zinc aluminum telluride (ZnAl2Te4) (Pc, #7) was studied in DFT (r2SCAN), where its formation energy from the elements equals -0.57 eV per atom.
Au5CdNb (Cm, #8) was studied in DFT (r2SCAN), where its formation energy from the elements equals -0.12 eV per atom.
Al4BaNNaO6 (F-43m, #216) was studied in DFT (r2SCAN), where its formation energy from the elements equals -2.88 eV per atom.
K2BeBr4 (P21/m) was studied in DFT (r2SCAN), where its formation energy from the elements equals -1.67 eV per atom.
AlMo5Si9 (I4, #79) (no spin) was studied in DFT (r2SCAN), where its formation energy from the elements equals -0.46 eV per atom.
Mg8B5N10I (Imma) was studied in DFT (r2SCAN), where its formation energy from the elements equals -1.12 eV per atom.
Within BEEF-vdW, CdPd2Y2 (P4/mbm, #127) is found to have a formation energy from the elements of -0.80 eV per atom.
Within DFT (LDA), Mo5S13Ti2 (R3, #146) is found to have a formation energy from the elements of -1.10 eV per atom.
Within DFT-PBE, O6Sr2TaTl (R3, #146) is found to have a formation energy from the elements of -2.40 eV per atom.
O6Ra3Sc2 (Pc, #7) was studied in DFT (r2SCAN), where its formation energy from the elements equals -3.17 eV per atom.
Within rev-vdW-DF2, tetragonal PTO (P4mm, #99) is found to have a formation energy from the elements of -2.48 eV per atom. In experiments on PbTiO3 (P4mm), the formation enthalpy is -286.5 kcal/mol (distorted CaTiO3 type, 298 K).
ZrAs (Fm-3m) was studied in r2SCAN+rVV10, where its formation energy from the elements equals -1.29 eV per atom.
Re3Ga2 (P-3m1) was studied in DFT (r2SCAN), where its formation energy from the elements equals 0.16 eV per atom.
CaSiN2 (P212121) was studied in DFT-PBEsol, where its formation energy from the elements equals -1.36 eV per atom.
BiIO6 (R3, #146) was studied in optB86b-vdW, where its formation energy from the elements equals -0.39 eV per atom.
Within DFT (r2SCAN), CaBe2Ge2-type HoIr2Si2 is found to have a formation energy from the elements of -1.15 eV per atom.
ordered RhSn0.5Si0.5 (Pmmn, #59) was studied in DFT (r2SCAN), where its formation energy from the elements equals -0.70 eV per atom.
Within DFT-PBE, N5Ta4 (I4/m, #87) is found to have a formation energy from the elements of -1.08 eV per atom.
protactinium pentoxide (Pa2O5) (C2/c, #15) was studied in DFT-PBE, where its formation energy from the elements equals -3.51 eV per atom.
Within r2SCAN+rVV10, CdCl5Tl3 (I4/mcm, #140) is found to have a formation energy from the elements of -1.27 eV per atom.
Within DFT (r2SCAN), Ac2N2Th (P-3m1, #164) (no spin) is found to have a formation energy from the elements of -1.15 eV per atom.
GeLaPd (P6_3/mmc, #194) was studied in DFT (r2SCAN), where its formation energy from the elements equals -0.99 eV per atom.
Within r2SCAN+rVV10, BaLi2PbS4 (I-42m, #121) is found to have a formation energy from the elements of -1.30 eV per atom.
C11b molybdenum digermanide was studied in DFT-PBE, where its formation energy from the elements equals -0.14 eV per atom.